Calculated properties

Within r2SCAN meta-GGA, Ca4CdCuO6 in C2/m, no. 12 is found to have a highest Γ-point phonon frequency of the simulation cell of 718.3 cm^-1 and a highest spin moment of any atom of 0.576 Bohr magnetons.
Within PET-OMAD-S+D3(BJ) (machine-learned potential), Cs4Sn4BrCl11 in Pm, no. 6 is found to have an elastic-constant Debye temperature TD of 166.2 K.
Within DFT (PBEsol), Ca6S5Se in C2/m, no. 12 (external pressure of 2 GPa) is found to have a theoretical band gap of 2.0 eV.
WRu2Cu in Pmmm, no. 47 was studied in PET-MAD-S 1.6 (machine-learned potential), where its frequency of the lowest Γ-point optical mode (negative values denote imaginary frequencies) equals 66.27 cm^-1.